Compound, Symmetry, Method, Remark, Enthalpy of formation [eV atom⁻¹]
monoclinic Ta3NbN4, C2/c, DFT (PBEsol), -, -1.30
FeZn13, C2/m, SevenNet-l3i5 (machine-learned potential), -, -0.05
monoclinic LaSb3O8, Cm, DFT (PBEsol), -, -1.91
monoclinic Ti2CrN3, C2/m, vdW-DF-cx, doubtful: it includes the strain energy of another functional's geometry, -1.72